DFT results

monoclinic Hf1 Pt1 S1 Se3 in Cm was studied in r2SCAN+D3(BJ), where its formation enthalpy equals -1.00 eV per atom. Au4Ni in I4/mmm was studied in DFT-HSE06 (remark: doubtful: it includes the strain energy of another functional's geometry), where its formation enthalpy equals 0.07 eV per atom. orthorhombic As2 Ga3 P1 in Immm was studied in DFT (LDA), where its formation enthalpy equals -0.06 eV per atom. cubic Co2 Li1 Si1 in Fm-3m was studied in DFT (LDA), where its formation enthalpy equals -0.50 eV per atom. Within MACE-MPA-0 (machine-learned potential), Sr2ZrTaO6 in Fm-3m is found to have a formation enthalpy of -3.19 eV per atom. Within DFT-r2SCAN, monoclinic Co2 Cu13 in C2/m is found to have a formation enthalpy of 0.07 eV per atom. Within rev-vdW-DF2, trigonal Mn2 Se6 Ti1 in P-3m1 is found to have a formation enthalpy of -0.69 eV per atom. Within DFT-r2SCAN, trigonal La1 O6 Sb1 Sn1 in P-31c is found to have a formation enthalpy of -2.41 eV per atom. Within DFT-HSE06, Rb2SnBr2I2 in I4/mmm is found to have a formation enthalpy of -1.36 eV per atom. Within DFT-PBEsol, Na2MgCl2Br2 in Cmmm is found to have a formation enthalpy of -1.78 eV per atom. rhombohedral N2 W1 in R-3m was studied in RPA@r2SCAN, where its formation enthalpy equals 0.44 eV per atom. orthorhombic Ba2 Ga3 Ge1 in Imm2 was studied in DFT (LDA) (remark: doubtful: it includes the strain energy of another functional's geometry), where its formation enthalpy equals -0.62 eV per atom. Within DFT-HSE06, CdBe2HgS4 in I-42m is found to have a formation enthalpy of -0.73 eV per atom. Within DFT-PBEsol, tetragonal Al1 In2 Se4 in I-4 is found to have a formation enthalpy of -0.52 eV per atom. cubic Co1 Ir1 Mn1 Pb1 in F-43m was studied in DFT-HSE06, where its formation enthalpy equals -0.11 eV per atom. monoclinic Hf2 O7 Ti2 in C2/m was studied in LAK (remark: doubtful: it includes the strain energy of another functional's geometry), where its formation enthalpy equals -3.40 eV per atom. Within r2SCAN+D3(BJ)+SOC, FrKNaP in P-3m1 (remark: doubtful: it relaxed to a cell whose proportions differ from the given one's by over 8%) is found to have a formation enthalpy of -0.39 eV per atom. LaYBi2 in P4/mmm was studied in DFT-PBEsol, where its formation enthalpy equals -0.99 eV per atom. Within MACE-MPA-0 (machine-learned potential), tetragonal Cu1 Rh1 in I4_1/amd is found to have a formation enthalpy of 0.06 eV per atom. rhombohedral Al1 Hf1 In1 Mg1 O6 in R3 was studied in DFT-r2SCAN, where its formation enthalpy equals -3.02 eV per atom. orthorhombic Co1 Pt1 Sn8 in C222 was studied in DFT-r2SCAN, where its formation enthalpy equals -0.07 eV per atom. MgYCu2 in P63/mmc was studied in DFT-HSE06 (remark: doubtful: it includes the strain energy of another functional's geometry), where its formation enthalpy equals -0.22 eV per atom. Within DFT-r2SCAN, Tl2TaCl2Br4 in C2/m is found to have a formation enthalpy of -1.22 eV per atom. orthorhombic Fe1 Mo1 Ta6 W4 in Imm2 was studied in SevenNet-l3i5 (machine-learned potential), where its formation enthalpy equals -0.15 eV per atom.